Computed values

| crystal | symmetry | case | functional | remark | solute–vacancy binding enthalpy at 0 K (positive when the pair is bound) [eV] |
|---|---|---|---|---|---|
| MoP | P-6m2 | La migration by the vacancy mechanism, on Mo's site, paired with a vacancy of Mo | optB86b-vdW on r²SCAN geometries | not checked against measurements; a structure wasn't relaxed in its final electronic state | 0.49 |